r2SCAN+SOC predicts that the AuCu$_{2}$Zn(110) surface (#47) (thickness t = 17.4 Å) has a work function Φ of 4.94 eV.

r²SCAN predicts that a neutral Pd-on-In antisite (PdIn) in Mg$_{5}$Pd$_{4}$In$_{4}$ (#2) (cell size N$_{atoms}$ = 26) has a density of states within about 0.4 eV of the Fermi energy of 0.304 states/eV per atom.

MACE-MPA-0 (machine-learned potential) gives the neutral In vacancy (VIn) (site 5 of 6) in In$_{6}$PAs$_{4}$Sb (#156) (36-atom simulation cell, with respect to the elemental phases) an energy of formation of 0.92 eV.

PBEsol+DMFT predicts that the (100) surface of ZrCoSi (P4/nmm) (13.0 Å film) has a maximum PM-phase persistent d-shell moment of 0.154 μ_B, a largest equal-time local magnetic moment of any d shell of 1.398 μ_B and an effective mass enhancement of 1.160.

RS-DDH predicts that B incorporated on the Ge sublattice (BGe) (site 1 of 2) in ZrTiGe$_{2}$O$_{8}$ (#35) (site fraction 1/4) (remark: doubtful: the moment doesn't fit the electron count, so bands are partly filled on this k-mesh) has a calculated largest spacing between adjacent energy levels near the Fermi level of 3.412 eV, a calculated energy gap between occupied and unoccupied states of 0.000 eV, a total magnetic moment per cell of 0.750 μ_B and a largest atomic spin magnetic moment of 0.228 μ_B.

r2SCAN+SOC gives Zr incorporated on the La sublattice (ZrLa) in LaRuAsO (#129) (25% Zr-doped) a density of states within about 0.4 eV of the Fermi energy of 0.231 states/eV per atom.

WC gives RbO$_{2}$F$_{2}$ (#12) (remark: doubtful: it includes the strain energy of another functional's geometry) a formation energy from the elements of -1.06 eV per atom.

HSE06 predicts that Ba incorporated on the Zr sublattice (BaZr) in polar orthorhombic ZrO$_{2}$ (site fraction 1/16) (remark: doubtful: two programs disagree under PBEsol) has a substitution energy E$_{sub}$ of 7.92 eV.

r²SCAN predicts that the TiMnIrGe(110) surface (#216) (thickness t = 4.2 Å) (remark: doubtful: it includes the strain energy of another functional's geometry) has a surface formation energy of 1.52 J/m^2.

r²SCAN gives Ga substituting for Ni in Ni3Pb2S2 (R-3m) (1 in 12) a calculated energy gap between occupied and unoccupied states of 0.000 eV.

r²SCAN predicts that the ZrPt$_{7}$Ge$_{2}$(100) surface (#139) (thickness t = 4.0 Å) has a surface formation energy of 1.88 J/m^2.

GAM predicts that the BeHg$_{2}$Te$_{3}$(100) surface (#36) (thickness t = 13.1 Å) has a CBM depth below vacuum of 3.77 eV.